Calculated properties

Zr3Pt2 in P-3m1 / PET-MAD-S 1.6 (machine-learned potential) (remark: doubtful: it relaxed to a cell whose proportions differ from the given one's by over 8%) / lowest optical phonon at the zone centre (negative if imaginary): 74.07 cm⁻¹
Rh2CuSi in Fm-3m / RPA@r²SCAN / formation energy: -0.5 eV/atom
BaAu2Si in Pmmn / mBEEF / formation energy: -0.6 eV/atom
T′-phase lanthanum cuprate, under biaxial strain of +3% in the (110) plane / HSE06 hybrid DFT / lowest optical phonon at the zone centre (negative if imaginary): 96.53 cm⁻¹
PbCdSe2 in Pmc2_1 / DFT-LDA / hole mass (harmonic mean over directions): 0.573 m_e
Au3TaTe4 in P-43m / r2SCAN meta-GGA / hole mass (harmonic mean over directions): 0.307 m_e / shear modulus (Hill average): 16.82 GPa / Young's modulus (Hill average): 42.45 GPa / elastic constant C11: 52.97 GPa / elastic constant C12: 18.07 GPa
K2LiAlH6 in Fm-3m, under 4.5 GPa / DFT-LDA / static dielectric constant: 7
Nb2Ge3 in I4/mmm / PET-OMat-S (machine-learned potential) (remark: without LO-TO splitting) / highest zone-center phonon frequency: 202 cm-1
FePt2Pd in P4/mmm / HSE06 hybrid DFT (remark: not the ground state) / transverse speed of sound in a polycrystal: 1.889 km/s / elastic Debye temperature: 259.9 K
NbRhCu4 in F-43m, at 3 GPa / DFT-LDA / volume: 12 Å³/atom
YBiO2I2 in P4mm / optB88-vdW / calculated band gap: 1.7 eV
Ag2TiS3 in Cc / DFT-LDA / hole mass (harmonic mean over directions): 1.151 m_e
ScNi4Sb in F-43m / GGA-PBEsol / bulk modulus: 167 GPa
GaAl3BP5 in R3m, under biaxial strain of -2% in the (0001) plane / PET-OMat-S+D3(BJ) (machine-learned potential) / energy relative to the unstrained cell: 9.274 meV/atom / mean in-plane stress, positive in tension: -4.069 GPa
CrMo3Ru2 in R-3m, under biaxial strain of -2.4% in the (11-20) plane / r²SCAN+SOC / volume: 14 Å³/atom
Cs3RbHFBr2 in Pm / GGA-PBEsol / transverse speed of sound in a polycrystal: 1.081 km/s / elastic Debye temperature: 110.2 K